DFT results

Q: What does DFT-r2SCAN give for the Pt6Si5(001) surface (space group P21/m)?
A: The workfunction is 5.11 eV.

Task: estimate the DFT-r2SCAN result for the RhNb(112) surface (space group P4/mmm).
Answer: workfunction 3.86 eV

Q: What does DFT-r2SCAN give for the Au2Ta(11-21) surface (space group P6/mmm)?
A: The workfunction is 4.35 eV.

Q: What does DFT-r2SCAN give for the (112) surface of MgFePt6 (space group P4/mmm)?
A: The workfunction is 5.08 eV.

Task: estimate the DFT-r2SCAN result for the Ni2MgSc6(011) surface (space group Immm) (ISPIN = 1).
Answer: workfunction 3.30 eV

Task: estimate the DFT-r2SCAN result for the (110) surface of BaYTl2 (space group P4/mmm).
Answer: workfunction 2.94 eV

Q: What does DFT-r2SCAN give for the TaYN2(111) surface (space group Pnma)?
A: The workfunction is 3.16 eV.

Task: estimate the DFT-r2SCAN result for the BeRe2(100) surface (space group I4/mcm).
Answer: workfunction 4.64 eV